In on As's site near the interface of HfO2 on In-terminated InAs(001), 8.2 Å into the InAs from interface 1, the upper cation-terminated (001) face of InAs against HfO2, at a site bonded to 4 In by HSE06 (remark: one site in one model; one charge is only metastable; this method missed its lab check) -> vertical level above valence band of InAs (charge -1 to -2) 1.14 eV, relaxation energy after the vertical transition (charge -1 to -2) 0.27 eV, vertical level above valence band of InAs (charge -2 to -1) 0.64 eV, relaxation energy after the vertical transition (charge -2 to -1) 0.24 eV, mass-weighted displacement ΔQ between the charge states (-1/-2) 3.9 amu^½ Å